First-principles data

Within r²SCAN+D3(BJ), TiReSe2Te2 in C2/m is found to have an average volume per atom of 23.3 Å^3/atom. Within PET-MAD-S 1.6 (machine-learned potential), Ru2AgSn4 in R-3m is found to have an average volume per atom of 21.3 Å^3/atom. TiAg2MgSe4 in I-4 was studied in HSE12s, where its average volume per atom equals 26.4 Å^3/atom. Nb4TiC4 in I4/m (uniaxially strained by +2% along [110]) was studied in DFT (PBEsol), where its average volume per atom equals 12.1 Å^3/atom. Ga2Sc4O in I4/mmm was studied in r2SCAN meta-GGA, where its average volume per atom equals 18.6 Å^3/atom. Within PET-OMat-S (machine-learned potential), Co7Nb2 in C2/m (at a pressure of 15 GPa) is found to have an average volume per atom of 11.3 Å^3/atom. Within r2SCAN meta-GGA, BiSb3S3Te3 in Imm2 (at a pressure of 2 GPa) is found to have an average volume per atom of 27.0 Å^3/atom. Within HSE06 hybrid DFT, HfNi4S4 in I-42m (-0.5% biaxial strain in the (110) plane) is found to have an average volume per atom of 16.4 Å^3/atom.